Compound  Space group  Case  Functional  Result  experiment
orthorhombic PtSr4  #64  -  r2SCAN meta-GGA  ρ_calc 3.94 g/cc; energy relative to competing phases -1 meV atom⁻¹; cohesive energy 3.04 eV per atom; density of states at the Fermi level 0.64 per eV per atom  -
trigonal AsBiHg  #156  -  r²SCAN+rVV10  ρ_calc 9.79 g/cc; energy relative to competing phases 84 meV atom⁻¹; cohesive energy 2.06 eV per atom; density of states at the Fermi level 0.27 per eV per atom  -
tetragonal Cu2InTh2  #127  -  r2SCAN meta-GGA  ρ_calc 10.32 g/cc; energy relative to competing phases -13 meV atom⁻¹; cohesive energy 4.72 eV per atom; density of states at the Fermi level 0.76 per eV per atom  -
orthorhombic As2GeSc5  #62  without spin polarization  r²SCAN+rVV10  ρ_calc 4.67 g/cc; cohesive energy 5.03 eV per atom; density of states at the Fermi level 0.818 per eV per atom  -
α-quartz silica  -  -  r2SCAN meta-GGA  ρ_calc 2.63 g/cc; cohesive energy 6.47 eV per atom  density 2.649 g/cm³ (low-temperature quartz), cohesive energy 6.41 eV per atom (α-quartz)
monoclinic Rh2SiY2  #15  -  r2SCAN meta-GGA  ρ_calc 7.03 g/cc; energy relative to competing phases 45 meV atom⁻¹; cohesive energy 5.75 eV per atom; density of states at the Fermi level 0.65 per eV per atom  -
Nb3BeC  Cmcm  -  r2SCAN meta-GGA  ρ_calc 7.22 g/cc; energy relative to competing phases -11 meV atom⁻¹; cohesive energy 6.58 eV per atom; density of states at the Fermi level 0.46 per eV per atom  -
hexagonal lanthanum disilicide (LaSi2)  #191  -  r2SCAN meta-GGA  ρ_calc 4.98 g/cc; energy relative to competing phases 33 meV atom⁻¹; cohesive energy 5.09 eV per atom; density of states at the Fermi level 0.69 per eV per atom  LaSi2 (α-ThSi2 type, I41/amd): density 5.05 g/cm³
In7RhSe20  P1  -  r²SCAN+rVV10  ρ_calc 5.31 g/cc; energy relative to competing phases 96 meV atom⁻¹; cohesive energy 3.19 eV per atom  -
monoclinic CaK2O4Pb  #10  -  r²SCAN+rVV10  ρ_calc 5.21 g/cc; energy relative to competing phases -8 meV atom⁻¹; cohesive energy 4.24 eV per atom  -
VMnP2  Pmc21  no spin  r2SCAN meta-GGA  ρ_calc 5.69 g/cc; cohesive energy 4.29 eV per atom; density of states at the Fermi level 0.503 per eV per atom  -
monoclinic scandium niobate (ScNbO4)  #15  -  r2SCAN meta-GGA  ρ_calc 5.09 g/cc; energy relative to competing phases 29 meV atom⁻¹; cohesive energy 6.97 eV per atom  -